{"formula": "tetragonal BaIn2Se4", "sg": "P4/nbm", "case": "gap: HSE06, wavelength: 589, thickness: 500", "xc": "r2SCAN with independent particles and HSE06's gap, at 589 nm", "refractive index at 589 nm, if that lies below the direct gap": 2.56, "birefringence at 589 nm, if that lies below the direct gap": 0.211}
{"formula": "triclinic niobium(V) chloride", "sg": "P-1", "case": "gap: HSE06, wavelength: 589, thickness: 500", "xc": "r2SCAN+rVV10 with independent particles and HSE06's gap, at 589 nm", "refractive index at 589 nm, if that lies below the direct gap": 2.25, "birefringence at 589 nm, if that lies below the direct gap": 0.259}
{"formula": "trigonal Cl6Eu2Sr", "sg": "P-3m1", "case": "gap: HSE06, wavelength: 589, thickness: 500", "xc": "r2SCAN with independent particles and HSE06's gap, at 589 nm", "refractive index at 589 nm, if that lies below the direct gap": 1.73, "birefringence at 589 nm, if that lies below the direct gap": 0.002}
{"formula": "K2NiF4-type barium orthoplumbate", "case": "gap: HSE06, wavelength: 589, thickness: 500", "xc": "r2SCAN with independent particles and HSE06's gap, at 589 nm", "refractive index at 589 nm, if that lies below the direct gap": 2.17, "birefringence at 589 nm, if that lies below the direct gap": 0.102}
{"formula": "K2FeAuF6", "sg": "Fm-3m", "case": "gap: HSE06, wavelength: 589, thickness: 500", "xc": "r2SCAN+U with independent particles and HSE06's gap, at 589 nm", "refractive index at 589 nm, if that lies below the direct gap": 1.72, "birefringence at 589 nm, if that lies below the direct gap": 0.010}
{"formula": "triclinic Li2O4Rb2Sn", "sg": "P-1", "case": "gap: G0W0, wavelength: 589, thickness: 500", "xc": "r2SCAN with independent particles and G0W0's gap, at 589 nm", "refractive index at 589 nm, if that lies below the direct gap": 1.67, "birefringence at 589 nm, if that lies below the direct gap": 0.058}
{"formula": "triclinic Li3Mn2O5", "sg": "P-1", "case": "gap: HSE06, wavelength: 589, thickness: 500", "xc": "r2SCAN+U with independent particles and HSE06's gap, at 589 nm", "refractive index at 589 nm, if that lies below the direct gap": 2.48, "birefringence at 589 nm, if that lies below the direct gap": 0.455}
{"formula": "cubic F6VZr", "sg": "Fm-3m", "case": "gap: HSE06, wavelength: 589, thickness: 500", "xc": "r2SCAN+U with independent particles and HSE06's gap, at 589 nm", "refractive index at 589 nm, if that lies below the direct gap": 1.58, "birefringence at 589 nm, if that lies below the direct gap": 0.004}
{"formula": "monoclinic B2ClLaO4", "sg": "C2", "case": "gap: HSE06, wavelength: 589, thickness: 500", "xc": "r2SCAN with independent particles and HSE06's gap, at 589 nm", "refractive index at 589 nm, if that lies below the direct gap": 1.77, "birefringence at 589 nm, if that lies below the direct gap": 0.043}
{"formula": "perovskite caesium calcium hydride", "case": "gap: G0W0, wavelength: 589, thickness: 500", "xc": "r2SCAN with independent particles and G0W0's gap, at 589 nm", "refractive index at 589 nm, if that lies below the direct gap": 1.69, "birefringence at 589 nm, if that lies below the direct gap": 0.000}
{"formula": "rhombohedral O6P2Ti", "sg": "R-3", "case": "gap: G0W0, wavelength: 589, thickness: 500", "xc": "r2SCAN+rVV10 with independent particles and G0W0's gap, at 589 nm", "refractive index at 589 nm, if that lies below the direct gap": 1.89, "birefringence at 589 nm, if that lies below the direct gap": 0.042}
{"formula": "LaBO3", "sg": "Pnma", "case": "gap: HSE06, wavelength: 589, thickness: 500", "xc": "r2SCAN with independent particles and HSE06's gap, at 589 nm", "refractive index at 589 nm, if that lies below the direct gap": 1.85, "birefringence at 589 nm, if that lies below the direct gap": 0.074}
{"formula": "tetragonal BaH3Na", "sg": "I4/mcm", "case": "gap: HSE06, wavelength: 589, thickness: 500", "xc": "r2SCAN with independent particles and HSE06's gap, at 589 nm", "refractive index at 589 nm, if that lies below the direct gap": 2.02, "birefringence at 589 nm, if that lies below the direct gap": 0.047}
{"formula": "trigonal Li2N2Th", "sg": "P-3m1", "case": "gap: HSE06, wavelength: 589, thickness: 500", "xc": "r2SCAN with independent particles and HSE06's gap, at 589 nm", "refractive index at 589 nm, if that lies below the direct gap": 2.54, "birefringence at 589 nm, if that lies below the direct gap": 0.272}
{"formula": "KLiSi2O5", "sg": "P21", "case": "gap: HSE06, wavelength: 589, thickness: 500", "xc": "r2SCAN with independent particles and HSE06's gap, at 589 nm", "refractive index at 589 nm, if that lies below the direct gap": 1.54, "birefringence at 589 nm, if that lies below the direct gap": 0.016}
{"formula": "SrCaF4", "sg": "R-3m", "case": "gap: HSE06, wavelength: 589, thickness: 500", "xc": "r2SCAN with independent particles and HSE06's gap, at 589 nm", "refractive index at 589 nm, if that lies below the direct gap": 1.47, "birefringence at 589 nm, if that lies below the direct gap": 0.002}
{"formula": "cubic CaLu2O4", "sg": "Fd-3m", "case": "gap: HSE06, wavelength: 589, thickness: 500", "xc": "r2SCAN with independent particles and HSE06's gap, at 589 nm", "refractive index at 589 nm, if that lies below the direct gap": 1.89, "birefringence at 589 nm, if that lies below the direct gap": 0.000}
{"formula": "NaTbS2", "sg": "R-3m", "case": "gap: HSE06, wavelength: 589, thickness: 500", "xc": "PBE with independent particles and HSE06's gap, at 589 nm", "remark": "4f levels left out", "refractive index at 589 nm, if that lies below the direct gap": 2.42, "birefringence at 589 nm, if that lies below the direct gap": 0.160}
{"formula": "M-type LuTaO4", "sg": "C2/c", "case": "gap: HSE06, wavelength: 589, thickness: 500", "xc": "r2SCAN with independent particles and HSE06's gap, at 589 nm", "refractive index at 589 nm, if that lies below the direct gap": 2.10, "birefringence at 589 nm, if that lies below the direct gap": 0.104}
{"formula": "orthorhombic Br2InK", "sg": "Pnma", "case": "gap: G0W0, wavelength: 589, thickness: 500", "xc": "r2SCAN+rVV10 with independent particles and G0W0's gap, at 589 nm", "refractive index at 589 nm, if that lies below the direct gap": 2.05, "birefringence at 589 nm, if that lies below the direct gap": 0.145}
{"formula": "rhombohedral lead(II) carbonate", "sg": "R3m", "case": "gap: HSE06, wavelength: 589, thickness: 500", "xc": "r2SCAN+rVV10 with independent particles and HSE06's gap, at 589 nm", "refractive index at 589 nm, if that lies below the direct gap": 2.06, "birefringence at 589 nm, if that lies below the direct gap": 0.261}
{"formula": "orthorhombic sodium silver nitrite", "sg": "Fdd2", "case": "gap: HSE06, wavelength: 589, thickness: 500", "xc": "r2SCAN with independent particles and HSE06's gap, at 589 nm", "refractive index at 589 nm, if that lies below the direct gap": 1.76, "birefringence at 589 nm, if that lies below the direct gap": 0.445}
{"formula": "monoclinic potassium germanium trichloride", "sg": "P21/m", "case": "gap: G0W0, wavelength: 589, thickness: 500", "xc": "r2SCAN with independent particles and G0W0's gap, at 589 nm", "refractive index at 589 nm, if that lies below the direct gap": 1.73, "birefringence at 589 nm, if that lies below the direct gap": 0.082}